Computed values

With optB88-vdW//r²SCAN+rVV10, we obtain for the reaction [C8H17S]* + Mo(CO)6 → [C8H17S]Mo(CO)5* + CO at a full inhibitor layer of 1-octanethiol (bound by OctSH → C8H17S* + ½ H2; 5.6 per nm²), less one molecule per cell, on bare TiN(100) surface (1.78 nm² cell) (remark: not checked against measurements; from a constrained structure, not a true saddle; the reference layer relaxed to a lower form) a transition-state level, with the zero of energy at the separated reactants of 2.71 eV.
Calculations on the reaction O-H* + Ru(acac)3 → O-Ru(acac)2* + Hacac (Ru(acac)3 = tris(acetylacetonato)ruthenium) on amorphous HfO₂ with 6.7 OH per 100 Å² of surface (2.39 nm² cell) with HSE06-D3(BJ)//r²SCAN+rVV10 (remark: not checked against measurements; one patch of a glass that a learned potential made) yield a ΔE_rxn (separated reactants → adsorbed products) of -1.01 eV, an E(separated products) − E(separated reactants) of -0.76 eV and an E_des of the gaseous product of 0.25 eV.
With transition-state theory on r²SCAN+rVV10, we obtain for tricarbonyl(trimethylenemethane)ruthenium adsorbed on a full inhibitor layer of 2,2,6,6-tetramethyl-3,5-heptanedione (enol) (bound by Hthd → C11H19O2* + ½ H2; 1.3 per nm²), less one molecule per cell, on bare Cu(111) (1.48 nm² cell) (remark: not checked against measurements; the inhibitors move aside, over an unknown barrier; with estimated vibrations) a lg(A/s⁻¹) for desorption of the undissociated molecule, T = 250 °C of 18.1, a 150 °C rate constant for desorption as the intact molecule, as log10(k/s⁻¹) of 3.1, a 250 °C rate constant for desorption as the intact molecule, as log10(k/s⁻¹) of 6.0 and a 350 °C rate constant for desorption as the intact molecule, as log10(k/s⁻¹) of 7.9.
Calculations on an inhibitor layer of butylphosphonic acid (bound by BuPO3H2 + OH* → PC4H10O3* + H2O) on disordered RuO2 layer on Ru(0001), with 3.8 OH per nm² (a model of ruthenium's native oxide) (1.57 nm² cell, 0.6 molecules per nm²) with r²SCAN+rVV10 (remark: one patch of a glass that a learned potential made; sensitive to the site) yield a work function of 5.26 eV.
Calculations on the reaction Ru(tmm)(CO)3 → Ru(tmm)(CO)2* + CO (Ru(tmm)(CO)3 = tricarbonyl(trimethylenemethane)ruthenium) at a full inhibitor layer of pinacolborane (bound by HBpin + H* → BC6H12O2* + H2; 1.7 per nm²) on a-Si₃N₄ surface bearing 4.3 NH₂ groups and 4.3 NH groups per nm² (1.16 nm² cell) with r²SCAN+rVV10 (remark: not checked against measurements; a spectator ligand has slipped on or left its metal; its edge-sharing tetrahedra may be unusually reactive; one patch of a glass that a learned potential made; the slab has a lower form) yield a ΔE_rxn (separated reactants → adsorbed products) of 1.67 eV and an E(separated products) − E(separated reactants) of 1.87 eV.
With transition-state theory on HSE06-D3(BJ)//r²SCAN+rVV10, we obtain for H2 adsorbed on amorphous Al2O3 with 7.2 OH per nm², carrying the product of O-H* + Ru(C6H6)(chd) → O-Ru(C6H6)(chd·H)* (1.11 nm² cell) (remark: not checked against measurements; one patch of a glass that a learned potential made; the slab has a lower form) an activation energy for molecular desorption from the Arrhenius equation at 250 °C of 0.05 eV, a 150 °C rate constant for desorption as the intact molecule, as log10(k/s⁻¹) of 12.5, a 250 °C rate constant for desorption as the intact molecule, as log10(k/s⁻¹) of 12.7, a 350 °C rate constant for desorption as the intact molecule, as log10(k/s⁻¹) of 12.7 and a 450 °C rate constant for desorption as the intact molecule, as log10(k/s⁻¹) of 12.7.
Calculations on the reaction Ru(EtCp)2 → C14H17Ru* + H* (by C-H scission; Ru(EtCp)2 = bis(ethylcyclopentadienyl)ruthenium) at a full inhibitor layer of butanethiol (bound by BuSH → C4H9S* + ½ H2; 6.1 per nm²), less one molecule per cell, on clean (110) surface of tungsten (1.48 nm² cell, gas at 10 Pa) with transition-state theory on optB88-vdW//r²SCAN+rVV10 (remark: not checked against measurements; an unconfirmed saddle; assumes that the H is carried off; the reference layer relaxed to a lower form; with estimated vibrations) yield a log10 of the net turnover frequency in s⁻¹ at 150 °C, neglecting competing reactions of -7.9, a log10 of the net turnover frequency in s⁻¹ at 250 °C, neglecting competing reactions of -6.8 and a log10 of the net turnover frequency in s⁻¹ at 350 °C, neglecting competing reactions of -5.9.
With transition-state theory on optB88-vdW//r²SCAN+rVV10, we obtain for dicarbonyl(cyclopentadienyl)(ethyl)ruthenium adsorbed on a full inhibitor layer of acetic acid (bound by AcOH + OH* → C2H3O2* + H2O; 3.4 per nm²), less one molecule per cell, on amorphous SiO₂ with 4.1 OH per 100 Å² of surface (1.45 nm² cell) (remark: not checked against measurements; one patch of a glass that a learned potential made; the slab has a lower form; with estimated vibrations) an activation energy for molecular desorption from the Arrhenius equation at 250 °C of 0.80 eV, a 150 °C rate constant for desorption as the intact molecule, as log10(k/s⁻¹) of 8.4, a 250 °C rate constant for desorption as the intact molecule, as log10(k/s⁻¹) of 10.2 and a 350 °C rate constant for desorption as the intact molecule, as log10(k/s⁻¹) of 11.5.
Calculations on the reaction C3H9OSi* + H2O → C3H10OSi + OH* at a full inhibitor layer of (dimethylamino)trimethylsilane (bound by SiMe3(NMe2) + H* → SiC3H9* + C2H7N; 2.8 per nm²) on model of the native oxide film on cobalt, wurtzite CoO(0001) with bridging OH at a surface density of 5.7 nm⁻² (1.40 nm² cell, gas at 10 Pa) with transition-state theory on HSE06-D3(BJ)//r²SCAN+rVV10 (remark: r2SCAN+rVV10 missed its lab check on layers' densities and losses; a higher saddle may lie on the way; the saddle may be that of another motion; the top comes before the co-reactant splits) yield a lg(k_rev/s⁻¹), T = 250 °C of 8.1 and a log10 of the reactive sticking probability at 250 °C of -8.0.
With transition-state theory on rev-vdW-DF2//r²SCAN+rVV10, we obtain for the reaction Ru(acac)3 → C15H20O6Ru* + H* (by C-H scission; Ru(acac)3 = tris(acetylacetonato)ruthenium) on clean (0001) surface of ruthenium (1.57 nm² cell, gas at 10 Pa) (remark: this method missed its lab check on sticking probabilities; assumes that the H is carried off; crowded by its periodic images; the adsorbed molecule has a nearly broken bond) a log10 of the net turnover frequency in s⁻¹ at 150 °C, neglecting competing reactions of 0.3, a log10 of the net turnover frequency in s⁻¹ at 250 °C, neglecting competing reactions of 2.6, a log10 of the net turnover frequency in s⁻¹ at 350 °C, neglecting competing reactions of 3.8 and a log10 of the net turnover frequency in s⁻¹ at 450 °C, neglecting competing reactions of 4.0.
With RPBE//r²SCAN+rVV10, we obtain for the reaction HfCpCl3 → C5H4Cl3Hf* + H* (by C-H scission, on the surface's metal atoms; HfCpCl3 = trichloro(cyclopentadienyl)hafnium) on bare cubic TaN(100), distorted (1.54 nm² cell) (remark: r2SCAN+rVV10 missed its lab check on barriers; its electronic state is in doubt; the ideal slab's distortion is peculiar to this cell) a transition-state energy relative to the adsorbed state of 1.56 eV.
Calculations on the reaction O-H* + MoOCl4 → O-MoOCl3* + HCl on OH/H-terminated Si₀.₅Ge₀.₅(100) (Si-OH and Ge-H on every dimer, alternating from side to side along the row) (1.22 nm² cell, gas at 10 Pa) with transition-state theory on optB88-vdW//r²SCAN+rVV10 (remark: r2SCAN+rVV10 missed its lab check on sticking probabilities; an electron probably moves on adsorption; one random arrangement of the alloy) yield a log10 of the net turnover frequency in s⁻¹ at 150 °C, neglecting competing reactions of 3.1, a log10 of the net turnover frequency in s⁻¹ at 250 °C, neglecting competing reactions of 4.1, a log10 of the net turnover frequency in s⁻¹ at 350 °C, neglecting competing reactions of 4.1 and a log10 of the net turnover frequency in s⁻¹ at 450 °C, neglecting competing reactions of 4.1.